Computed values

| Formula | Symmetry | Method | Shear modulus [GPa] | Young's modulus [GPa] | Poisson ratio | Density [g/cm³] | Hydrostatic bulk modulus [GPa] | Universal anisotropy index |
|---|---|---|---|---|---|---|---|---|
| hexagonal Al$_3$Au$_2$RhZr$_3$ | P$\bar{6}$2m | r²SCAN | 71.6 | 185 | 0.29 | 8.69 | 150 | 0.43 |
| monoclinic Co$_2$La$_8$C | C2/m | r²SCAN | 9.9 | 25.7 | 0.30 | 6.22 | 19.2 | 2.7 |